Simulation summary

Within PET-OMAD-S (machine-learned potential), Ti incorporated on the Sc sublattice in Y$_{4}$ScAs$_{5}$ [I4/m] (1/4 substitution) is found to have a substitution energy of 1.42 eV.
Sn incorporated on the As sublattice (site 4 of 4) in InGa$_{6}$As$_{7}$ [Imm2] (1/14 substitution) was studied in DFT (PBEsol), where its substitution energy equals 1.38 eV.
Nb incorporated on the Ti sublattice in Ti$_{2}$CrCo [Fm$\bar{3}$m] (1/16 substitution) was studied in r2SCAN meta-GGA (remark: doubtful), where its substitution energy equals 0.20 eV.
Cd substituting for Al (next to 1 Al and 3 Te) in GaAl2Te3 [C2/m] (1 in 12) was studied in HSE06+D3(BJ) (remark: doubtful: it includes the strain energy of another functional's geometry), where its substitution energy equals 0.89 eV.
Bi incorporated on the Sn sublattice in AuIn$_{3}$SnSb [Pmm2] (1/4 substitution) was studied in HSE06 hybrid DFT (remark: doubtful), where its substitution energy equals -0.11 eV.
La incorporated on the Ba sublattice in Ba$_{2}$WInO$_{6}$ [Fm$\bar{3}$m] (1/8 substitution) was studied in r2SCAN meta-GGA, where its substitution energy equals 0.55 eV.
Cd incorporated on the Sc sublattice in cryolite-type sodium hexafluoroscandate (1/4 substitution) was studied in DFT (PBEsol), where its substitution energy equals 10.05 eV.
Sn incorporated on the Mg sublattice in MgZrCo$_{4}$ [F$\bar{4}$3m] (1/4 substitution) was studied in vdW-DF-cx (remark: doubtful: it includes the strain energy of another functional's geometry), where its substitution energy equals -0.11 eV.